DFT results

With DFT (LDA), we obtain for Sc3InAl2N6 (space group No. 8) (under biaxial strain of +1.5% in the (001) plane, other dimensions fixed) a conduction-band effective mass of 0.49 m_e.
Calculations on YbReMnSb2 (space group No. 156) (uniaxially strained by -0.75% along [0001]) with SCAN (remark: doubtful; 4f levels left out) yield a calculated bandgap energy of 0.00 eV.
With DFT-PBEsol, we obtain for Ag5PS4Cl2 (space group No. 38) (uniaxially strained by +3% along [001]) a distance from Ag to its farthest first-shell neighbor of 2.601 Å and an average lateral strain of -1.053 %.
Calculations on Cu3Sn (space group No. 187) with DFT-r2SCAN yield a calculated bandgap energy of 0.00 eV. When Cu3Sn (phase not stated) is measured, the band gap is 0 eV (a metal, no gap).